Crystal  Functional  Remark  Result
TiIr3(110) on CaZrO3(100)  r2SCAN+rVV10  this method failed a lab check: work of separation  interface separation energy 2.44 J/m^2
MgSc2S4(110) on BeSe(110)  r2SCAN+rVV10  -  interface separation energy 0.649 J/m^2; shortest film–substrate distance 2.09 Å; interface dipole -0.649 eV